Calculated properties

solid Hf2(C6H18N4Si)2(NMe2)4 (C6H18N4Si has SMILES CN(C)[Si]([N-2])(N(C)C)N(C)C), molecular crystal, space group P21/c, Z = 2 in the primitive cell | rev-vdW-DF2 | mean distance between bonded hafnium and nitrogen atoms 2.160 Å | mean bridged Hf-Hf distance 3.191 Å | shortest intermolecular carbon–hydrogen contact distance 2.74 Å | shortest nonbonded H...H distance between molecules 2.22 Å | shortest intermolecular nitrogen–hydrogen contact distance 2.79 Å
amorphous In-Ga-Zn oxide (In:Ga:Zn = 1:3:6), Zn atom (bonded to 4 O; 2.63 Å from the defect) at interstitial H (charge -1; as a hydroxyl; nearest metals Zn at 2.5 Å, Ga at 2.5 Å, In at 2.6 Å, Zn at 2.6 Å and Zn at 2.9 Å) | HSE06 on r2SCAN geometries (remark: such values missed their lab check; a learned potential made the glass; metals trap two of the electrons, and in HSE06 such forms are almost never as stable as charge +1; includes a lasting rearrangement of the glass) | QCC C_Q for Zn-67 20.6 MHz